Simulation summary

## Pb2InTaO6 in P21/c
DFT (r2SCAN) results
volume: 13.9 Å³/atom

## PdTeSe in P3m1, No. 156
r²SCAN+rVV10 results
volume: 22.0 Å³/atom

## LiV2F6 in R3, No. 146
DFT (r2SCAN) results
volume: 11.6 Å³/atom

## TiGa in Cmcm, No. 63
DFT (PBEsol) results
volume: 15.6 Å³/atom